When TiAg2F6 [No. 136] is calculated with HSE06 hybrid DFT, the optical permittivity ε_opt is 2.54, the refractive index is 1.60, the refractive index anisotropy (Δn) is 0.017, the electronic zero-frequency reflectivity R(0) is 0.053 and the electronic polarizability α_e is 11.3 Å³ per formula unit.